Simulation summary

monoclinic As2Se3 (P21/c), Pt on As's site, on the 4e site with 3 Se neighbours at a mean 2.42 Å
functional: DD-RSH-CAM
nearest-neighbor Pt-Se distance (charge state -2): 2.39 angstrom
Pt dopant offset from the lattice site at q = -2: 1.85 angstrom
nearest-neighbor Pt-Se distance (charge state -3): 2.39 angstrom
Pt dopant offset from the lattice site at q = -3: 1.22 angstrom